Simulation summary

| compound | symmetry | system | method | remark | result |
|---|---|---|---|---|---|
| Ge(111), with one H on each top Ge atom | - | etch step (*Ge)3GeH + HF(g) → (*Ge)3GeF + H2(g) (HF replacing H), 1.25 nm² cell | RPBE//r2SCAN+rVV10 | not checked against measurements | adsorption energy ΔE_ads of the unreacted species (more negative = more strongly bound) 0.02 eV; ΔE_rxn with reactants and products at infinite separation -0.33 eV; ΔE_rxn from isolated reactants to adsorbed products (before desorption) -0.32 eV; E_des of the gaseous product 0.00 eV |
| tetragonal TiBaO3 | P4mm, #99 | tetragonal perovskite structure, in tension along [001], other stresses relaxed | r²SCAN | in r2SCAN the structure is unstable, or nearly so, even before it's strained; the structure may change to another form before the highest stress | length of the most stretched Ba–O bond at 42.5% tensile strain 2.979 Å; length of the most stretched Ba–O bond at 45% tensile strain 3.014 Å; length of the most stretched Ba–O bond at 47.5% tensile strain 3.055 Å; length of the most stretched Ba–O bond at 50% tensile strain 3.105 Å; length of the most stretched Ba–O bond at 52.5% tensile strain 3.188 Å; length of the most stretched Ba–O bond at 53.6% tensile strain 3.222 Å |
| AlN | P6_3mc, #186 | ordered Zn-for-Al substitution (1 per 8 Al sites), wurtzite structure, neutral Al7ZnN8 cell of symmetry P3m1, in shear on (10-10) along [-12-10], other stresses relaxed | GGA-PBEsol | not checked against measurements; the magnetic moment jumps along the path; earlier instabilities weren't tested | ideal shear strength τ_max (first peak of true stress vs. strain) 14.4 GPa; γ_eng at τ_peak 22.7 %; relative change in ideal shear strength τ_max vs. the pure host -14.3 % |
| amorphous InGaZnO_x (In/Ga/Zn molar ratio 2/3/1) | - | O atom (bonded to 1 In and 2 Ga; 3.28 Å from the defect) at an O vacancy (charge +2; the missing O was bonded to 1 In, 2 Ga and 1 Zn; nearest metals Ga at 1.9 Å, Ga at 2.2 Å, Zn at 2.3 Å, In at 2.7 Å and Ga at 3.0 Å) | LAK on r2SCAN geometries | such values missed their lab check; a learned potential made the glass | C_Q (e²qQ/h) of ¹⁷O 5.39 MHz |
| amorphous gallium zinc oxide with an atomic Ga:Zn ratio of 1:5 | - | Zn atom (bonded to 4 O; 3.98 Å from the defect) at an O vacancy holding one H (charge +1; as H on metal; the missing O was bonded to 2 Ga and 1 Zn; nearest metals Ga at 1.7 Å, Zn at 1.8 Å, Ga at 3.0 Å, Zn at 3.5 Å and Zn at 3.5 Å) | r²SCAN | not checked against measurements; a learned potential made the glass; includes a lasting rearrangement of the glass; without the cell's charged background, about 0.2 eV higher per unit of positive charge; with the core hole its sign may differ | initial-state Zn 1s core-level shift (CLS) from the mean Zn binding energy in the defect-free film -0.57 eV; change in the atom's initial-state Zn 1s binding energy on introducing the defect -0.34 eV |
| an antiparallel bilayer of WS2 on MoS2 in AbA CbC stacking | - | sites lettered from the bottom, anions in capitals, strained to a common lattice, in an applied vertical field D/ε0, positive upward, atoms held fixed | rev-vdW-DF2 | not checked against measurements | out-of-plane electronic sheet polarizability divided by ε_0 (slope of the potential step as a function of field) 10.41 Å |
| α-quartz SiO2 | P3221 | Fe on Si's site, charge -2, spin 2, about C2 symmetry, nucleus: O with 1 Si at 1.56 Å and 1 Fe at 1.95 Å, 1.95 Å from the atom with the most spin, mean of 2 alike | HSE | - | ¹⁷O HFC principal value Aii (lowest in magnitude) -7.31 MHz; ¹⁷O HFC principal value Aii (second largest in magnitude) -8.68 MHz; ¹⁷O HFC principal value Aii (greatest in magnitude) -11.9 MHz; core spin-polarisation contribution to A_iso(¹⁷O) 1.34 MHz |
| amorphous form of InGaZnO4 | - | O atom (bonded to 1 Ga and 3 Zn; 3.97 Å from the defect) at interstitial H (charge +1; as a hydroxyl; nearest metals Zn at 2.4 Å, Zn at 2.5 Å, Zn at 2.5 Å, In at 2.7 Å and Ga at 2.9 Å) | LAK on r2SCAN geometries | such values missed their lab check; a learned potential made the glass | C_Q (e²qQ/h) of ¹⁷O -2.32 MHz |
| V_O defect in the interface region of a-ZrO2 on a-Al2O3 | - | 1.1 Å into the amorphous Al2O3 from interface 2, at a site bonded to 2 Al + 1 Zr | HISS | one site in one model; a lower structure may be missing; the same calculation in HSE06 missed its lab check | Et − Ev (+2/0), a-ZrO2 4.59 eV |
| interstitial carbon impurity just beneath the (111) face of iridium | - | 1.7 C atoms/nm², most stable site up to 2.15 Å deep | RPBE on rescaled rev-vdW-DF2 geometries | the same calculation in rev-vdW-DF2 missed its lab check on pure metals | C absorption energy relative to CH4(g) − 2 H2(g) (negative if exothermic) 3.15 eV; E − E(C on surface) 1.41 eV |
| reaction Ru(EtCp)2* → Ru(cyclo[C(CHCH3)CHCHCHCH])(EtCp)* + H* on Ru(0001) precovered with 7.5 O per nm² | - | 1.59 nm² cell | harmonic transition-state theory on RPBE//rev-vdW-DF2 | the barrier may be too high, as the path starts above the reactants' lowest state; any barrier to entering the layer is left out; may be too fast, as any rise to the separated fragments isn't counted | log₁₀ of the reaction probability per gas-surface collision at 300 °C, without blocking by the layer -19.8 |
| tetragonal ZrO2:Ga,Ta (P42/nmc, 12.5% Ga and 12.5% Ta relative to all cations) | - | stress-free, one quasi-random Zr24Ga4Ta4O64 cell | LDA | not checked against measurements; the tetragonal cell is distorted, and is tetragonal only on average | mean optical dielectric constant 5.50 |